HfNCl (R-3m) | r2SCAN+rVV10 | volume 17 Å³ per atom